Simulation summary

According to r²SCAN+rVV10, Rb2Se3 (Cmc21) has a density of 4.10 g/cm³, an energy above competing phases of -47 meV/atom and a cohesive energy of 2.92 eV/atom.
At the r²SCAN level, inverse Heusler Mn2NiGa (F-43m) shows a largest atomic moment of 3.69 μB, a magnetisation of 0.09 T, a size of the spin polarisation at Fermi level of 2 % and a lead of parallel spins over the best other order of -170 meV per magnetic atom.
According to r²SCAN, Ba3NiO5 (I4/mcm) has a density of 5.97 g/cm³, a cohesive energy of 5.02 eV/atom and a states at Fermi level of 0.383 per eV per atom.
According to r²SCAN, NaMg3InTe5 (C2221) has an electronic permittivity by r2SCAN of 5.32.
At the r²SCAN+rVV10 level, Ca5Sb2Te3Cl10 (P-3m1) shows an energy of formation of -2.11 eV per atom.
At the r²SCAN+U level, Yb2NiGe (Amm2) shows an energy of the trivalent state above the divalent one of 0.04 eV per ion and a shrinkage in volume from the divalent to the trivalent state of 11.7 %.
At the PBE level, Fe6GeAs2 (P-62m) shows a density of 8.19 g/cm³, a cohesive energy of 4.39 eV/atom and a states at Fermi level of 0.84 per eV per atom.
According to an optimally tuned hybrid (PBE-based, with a spin-orbit correction), LaAgO2 (R-3m) has a calculated excess of the least direct gap over the band gap, by the optimally tuned hybrid of 0.00 eV.
At the PBE level, Sr2ZnReO6 (I4/m) shows a largest atomic moment of 0.44 μB, a magnetisation of 0.09 T, a size of the spin polarisation at Fermi level of 100 % and a lead of parallel spins over the best other order of 26 meV per magnetic atom.
According to r²SCAN, GdMg3 (Pm-3m) has a net moment of 0.00 μB per atom.
According to r²SCANh, BaMgSe2 (R-3m) has a net moment of 0.00 μB per atom.
At the r²SCAN level, ordered Rb0.5Na0.5VO3 (C2/c) shows a volume of 15.6 Å³ per atom.
At the G0W0 with the Wannier-Mott model (from r²SCAN) level, CsAgH2 (I-42d) shows an energy of the lowest direct exciton by G0W0 and the Bethe-Salpeter equation of 3.52 eV.
At the r²SCAN level, Ti3RuH8 (Pm-3m) shows a volume of 7.0 Å³ per atom.
At the r²SCAN level, BeHfN2 (P21/c) shows a density of 9.11 g/cm³, an energy above competing phases of 104 meV/atom and a cohesive energy of 6.43 eV/atom.
At the HSE06 level, Tl3InF6 (Fm-3m) shows a calculated least direct gap of 3.94 eV, a density of 6.67 g/cm³ and an energy above competing phases of 45 meV/atom.
At the r²SCAN+rVV10 level, Ta11W3Pt2S2 (P4mm) shows a density of 16.38 g/cm³, a cohesive energy of 7.94 eV/atom and a states at Fermi level of 0.557 per eV per atom.
According to r²SCAN+rVV10, ordered Sn0.25Si0.75S2 (I-4) has a volume of 24.3 Å³ per atom.
According to HSEsol, BaZnOTe (Cmcm) has a calculated band gap of 2.26 eV.
According to PBE, La2SI2 (P-3m1) has an energy of formation of -1.79 eV per atom.
At the r²SCAN level, Ba3Mo4O13 (I4/mmm) shows an energy of formation of -2.51 eV per atom.
According to r²SCANh, Li2Ni3O6 (C2/m) has an energy of formation of -1.42 eV per atom.
At the r²SCAN+D4 level, SiF4 (I-43m) shows a net moment of 0.00 μB per atom.
According to HSE06, Mg3BrCl5 (P63cm) has a calculated band gap of 6.63 eV.